Computed values

| formula | case | method | remark | relative change in ideal tensile strength, (σ_max − σ_max(clean GB))/σ_max(clean GB) [%] |
|---|---|---|---|---|
| Re substituting for Mo at the Σ3 (111)[1-10] symmetric tilt grain boundary in bcc Mo | boundary decorated with one Re atom per 0.17 nm², elongated along its normal at 0 K with the cross-section held fixed, bicrystal cell of 30 sites, smallest width 4.5 Å, interboundary distance 14 Å | PBEsol | not checked against measurements; too small to tell from the scatter between runs | -4.6 |
| interstitial B at the Σ9 (114)[1-10] symmetric tilt grain boundary in bcc W | one B atom per 0.21 nm² of boundary, pulled along its normal at 0 K with the lateral lattice held, 34-site bicrystal 4.5 Å across at its narrowest with boundaries 13 Å apart | RPBE | not checked against measurements | 36.6 |